Simulation summary

Compound	Space group	Functional	Film's extinction coefficient k at 365 nm	Film's refractive index n at 365 nm
Ti5Re4Cu	P4/mmm, No. 123	r2SCAN, with independent particles	2.79	3.78
Sc3ZrO	R3m, No. 160	r2SCAN, with independent particles	2.20	2.06
IrCu	R-3m, No. 166	r2SCAN, with independent particles	3.11	1.96
PbCu2HgTe2S2	C2, No. 5	r2SCAN+rVV10, with independent particles	1.27	2.99
Tb2RuPt	P4/mmm, No. 123	r2SCAN, with independent particles	2.20	2.39
La2Cu2Sn	P4/mbm	r2SCAN, with independent particles	2.48	2.25
CaIr2Zn9	I41/amd	r2SCAN, with independent particles	2.90	1.85
rutile-type RhO2	-	r2SCAN, with independent particles	1.38	2.46
BaAuBi	P-6m2, No. 187	r2SCAN+rVV10, with independent particles	2.27	2.66
K2Cu3Ge5O14	P-1	r2SCAN+U with the gap of HSE06, with independent particles	0.00	1.86
FePtO4	Cmmm, No. 65	r2SCAN+U, with independent particles	1.24	2.68
Zr2Se3	C2/m, No. 12	r2SCAN, with independent particles	0.87	2.56